Computed values

Compound & System & Functional & Remark & ¹H a_iso [MHz] & A_min(¹H) (hyperfine principal value of smallest magnitude) [MHz] & Principal ¹H hyperfine coupling constant of intermediate magnitude [MHz] & Principal hyperfine parameter Aii of ¹H (largest in magnitude) [MHz] \\
\hline
am-InGaZnO4 & H atom (neighbours Ga at 1.77 Å (which has 3 O), In at 1.84 Å (5 O), In at 2.44 Å (5 O); nearest O at 2.32 and 2.41 Å) at an O vacancy holding one H (charge 0; as H on metal; the missing O was bonded to 3 In and 1 Ga; nearest metals Ga at 1.7 Å, In at 2.0 Å, In at 2.3 Å, In at 2.5 Å and Ga at 3.4 Å) & DFT-r2SCAN & not checked against measurements; a learned potential made the glass; this form is never the stable one in HSE06 & 8.7 & 7.1 & 7.6 & 11.6 \\